DFT results

PBEsol on HSE06 geometries run on monoclinic hafnium oxide (space group P21/c, monoclinic), In_{Hf}–Zr_{Hf}, charge 0, spin 1/2, about C1 symmetry, nucleus: Hf with 7 O at 2.05 to 2.24 Å, 2.11 Å from the atom with the most spin finished: local spin population from Voronoi analysis = -0.006 electrons
PBEsol on HSE06 geometries run on hexagonal lanthanum oxide (space group P-3m1, trigonal), Mn_{La}, charge 0, spin 2, about C1 symmetry, nucleus: La with 7 O at 2.36 to 2.75 Å, 4.03 Å from the atom with the most spin, mean of 2 alike finished: local spin population from Voronoi analysis = 0.006 electrons
r²SCAN on HSE06 geometries run on 4H-silicon carbide (space group P63mc, hexagonal), Ga_{Si}–O_{C}, 4H polytype, charge 0, spin 1/2, on the hexagonal site of Si and the quasi-cubic site of C, about C1 symmetry, nucleus: Si with 4 C at 1.84 to 1.89 Å, 3.15 Å from the atom with the most spin finished: local spin population from Voronoi analysis = 0.018 electrons
DD-PBE0 on HSE06 geometries run on gallium nitride (GaN), B_{Ga}–Cd_{Ga}, charge 0, spin 1/2, about C1 symmetry, nucleus: Cd with 4 N at 2.14 to 2.35 Å, part of the defect, 2.35 Å from the atom with the most spin finished: local spin population from Voronoi analysis = 0.038 electrons
HSE06 hybrid DFT run on rutile germanium dioxide, Au_{Ge}, charge -1, spin 1, about D2h symmetry, nucleus: Au with 6 O at 2.07 to 2.08 Å, part of the defect and with the most spin finished: local spin population from Voronoi analysis = 1.046 electrons, l = 0 projected spin population in the atom's PAW sphere = -0.018 electrons, PAW-sphere p spin population of the atom = -0.019 electrons, d-orbital spin population in the atom's PAW sphere = 1.065 electrons
HSE06 hybrid DFT run on tetragonal strontium titanate (space group I4/mcm, tetragonal), Os_{Ti}, charge 0, spin 1, about C1 symmetry, nucleus: Os with 6 O at 1.93 to 2.00 Å, part of the defect and with the most spin (remark: some of the distortion may be the host's own) finished: local spin population from Voronoi analysis = 1.373 electrons, l = 0 projected spin population in the atom's PAW sphere = 0.067 electrons, PAW-sphere p spin population of the atom = 0.010 electrons, d-orbital spin population in the atom's PAW sphere = 1.391 electrons, f component of the site's PAW-sphere spin magnetisation = -0.012 electrons
DD-PBE0 on HSE06 geometries run on zinc-blende InP (space group F-43m), Fe on In's site, charge -1, spin 2, about D2d symmetry, nucleus: In with 4 P at 2.54 to 2.57 Å, 4.13 Å from the atom with the most spin, mean of 8 alike finished: local spin population from Voronoi analysis = 0.009 electrons
DD-PBE0 on HSE06 geometries run on wurtzite AlN (space group P63mc), Ni on Al's site, charge -1, spin 1, about Cs symmetry, nucleus: Ni with 4 N at 2.01 to 2.03 Å, part of the defect and with the most spin finished: local spin population from Voronoi analysis = 1.707 electrons